Computed values

cobalt monotelluride (space group P6₃/mmc) / PBEsol with the coupling to phonons / linear specific heat coefficient: 4.73 mJ/(mol K²)
La₃Al (space group Pm-3m) / PBEsol with the coupling to phonons / linear specific heat coefficient: 33.50 mJ/(mol K²)
BaRhSi (space group P4/nmm) / PBEsol with the coupling to phonons / linear specific heat coefficient: 7.45 mJ/(mol K²)
ThCr2Si2-type BaRh₂As₂ / PBEsol with the coupling to phonons / linear specific heat coefficient: 10.74 mJ/(mol K²)
NaCaAl₄ (space group F-43m) / PBEsol with the coupling to phonons / linear specific heat coefficient: 14.20 mJ/(mol K²)
CaRh₆As₄ (space group P-6m2) / PBEsol with the coupling to phonons / linear specific heat coefficient: 18.53 mJ/(mol K²)
Ti3As2Te2 (space group R-3m) / PBEsol with the coupling to phonons / linear specific heat coefficient: 11.29 mJ/(mol K²)
CoCu2Be2 (space group I4/mmm) / PBEsol with the coupling to phonons / linear specific heat coefficient: 3.12 mJ/(mol K²)
Ba2ThP2 (space group R-3m) / PBEsol with the coupling to phonons / linear specific heat coefficient: 7.78 mJ/(mol K²)
CaNiGeH (space group P4/nmm) / PBEsol with the coupling to phonons / linear specific heat coefficient: 4.39 mJ/(mol K²)